Simulation summary

Formula, Symmetry, System, Method, Remark, Result
ZnO, -, "substitutional copper on the zinc site (Cu_Zn), charge +1, spin 1, about C1 symmetry, nucleus: Cu with 4 O at 1.88 to 1.91 Å, part of the defect and with the most spin", r²SCAN on HSE06 geometries, "not checked against measurements; the sign means little, as η is near 1", quadrupole coupling eQVzz/h of ⁶³Cu -49.0 MHz
ordered Hf₀.₅Zr₀.₅O₂, "Pc, monoclinic", "substitutional copper on the hafnium site (Cu_Hf), polar orthorhombic phase, Hf and Zr in alternate (001) planes, charge -1, spin 1, about C1 symmetry, nucleus: Cu with 5 O at 1.93 to 2.09 Å, part of the defect and with the most spin", HSE06 hybrid DFT, not checked against measurements, quadrupole coupling eQVzz/h of ⁶³Cu -15.9 MHz; field-gradient asymmetry η 0.75
low quartz (SiO₂), -, "copper at an interstitial site (Cuᵢ), charge +2, spin 1/2, about C1 symmetry, nucleus: Cu with 4 O at 1.89 to 2.26 Å, part of the defect and with the most spin", PBEsol on HSE06 geometries, not checked against measurements, quadrupole coupling eQVzz/h of ⁶³Cu -51.5 MHz